Computed values

## Ta2Fe2Ir3Rh (Fmmm)
r²SCAN results
lowest optical phonon at the zone centre (negative if imaginary): 71.15 cm⁻¹

## cubic BaSrZnAg (F4̄3m)
HSE06 results
density of states within about 0.2 eV of the Fermi level: 0.802 states/eV per atom
mean Fermi velocity: 5.043 10⁵ m/s
shear modulus (Hill average): 13.32 GPa
Young's modulus (Hill average): 33.36 GPa
elastic constant C11: 38.40 GPa
elastic constant C12: 14.45 GPa

## tetragonal Al₄PAs₃ (P4̄m2)
PBEsol results
static dielectric constant: 11

## CaBiO2Cl (Cmcm), on the lattice of PbBiO2Cl
HSE06 results
calculated band gap: 4.6 eV

## LaIBr2 (Cmc21), +1% uniaxial strain along [100]
HSE06+D3(BJ) results
remark: without LO-TO splitting
highest zone-center phonon: 166 cm-1

## Ti6Mo2Cu3Ni (I4mm)
AM05 results
remark: doubtful: it includes the strain energy of another functional's geometry
energy of mixing from Ti3MoCu2 and Ti3MoNi2 in the P4/mmm structure: 2.181 meV/atom

## tetragonal YFe₂Ge₂ (I4/mmm)
r²SCAN results
remark: doubtful: it relaxed to a cell whose proportions differ from the given one's by over 8%
magnetic moment: 1.0 μB/atom

## tetragonal Sc₂Au₄ZnGa (P4/mmm), on the lattice of Sc2Rh4ZnGa
r²SCAN results
mean distance to the nearest neighbour: 2.674 Å
mean distance from the Au site to its 8 nearest neighbours: 2.678 Å

## RbInO2 (R3m)
HSEsol results
volume: 15 Å³/atom

## monoclinic Fe₃Ni₅ (P2/m)
mBEEF results
remark: doubtful: it includes the strain energy of another functional's geometry
formation energy: -0.1 eV/atom

## tetragonal Ni₃ZnAl₂ (P4/mmm)
GAM results
bulk modulus: 139 GPa

## hexagonal elemental tin (Sn) (P6̄2m)
mBEEF results
density of states within about 0.2 eV of the Fermi level: 0.550 states/eV per atom

## tetragonal GeSiS₄ (I4̄)
HSE06 results
volume: 23 Å³/atom

## tetragonal RbMg₄Sb₃ (P4/mmm), at 2 GPa
r²SCAN results
lowest optical phonon at the zone centre (negative if imaginary): 56.39 cm⁻¹

## triclinic AgAlGeSe₃S (P1)
PBEsol results
static dielectric constant: 11

## ε-tantalum(III) nitride (P6̄2m), at 4 GPa
HISS results
density of states within about 0.2 eV of the Fermi level: 0.058 states/eV per atom